{"compound": "InGaZnO4 (amorphous)", "system": "O atom (bonded to 2 Ga and 1 Zn at 1.83 to 1.99 Å), defect-free, melt-quenched sample 5", "method": "HSE06 on r²SCAN geometries", "remark": "such values missed their lab check; a learned potential made the glass; the sign means little, as η is near 1", "quadrupole coupling C_Q of ¹⁷O [MHz]": -5.88}